NiSi2 in Fm-3m, #225, cubic fluorite phase, [110] tensile loading, zero lateral and shear stresses
functional: r2SCAN
[001] lateral strain at a longitudinal tensile strain of 1%: -0.8 %
[001] lateral strain at a longitudinal tensile strain of 2.5%: -1.9 %
[001] lateral strain at a longitudinal tensile strain of 5%: -3.4 %
[001] lateral strain at a longitudinal tensile strain of 7.5%: -4.6 %
[001] lateral strain at a longitudinal tensile strain of 10%: -5.3 %
[001] lateral strain at a longitudinal tensile strain of 12.5%: -5.8 %

the gas-phase ligand exchange VOCl3 + SiH(CH3)3 → VH(O)Cl2 + SiCl(CH3)3
functional: ωB97M-V//ωB97X-D3(BJ)
Eckart-barrier tunneling enhancement factor at the highest saddle point at 100 °C: 1
Eckart-barrier tunneling enhancement factor at the highest saddle point at 200 °C: 1
Eckart-barrier tunneling enhancement factor at the highest saddle point at 300 °C: 1
Eckart-barrier tunneling enhancement factor at the highest saddle point at 400 °C: 1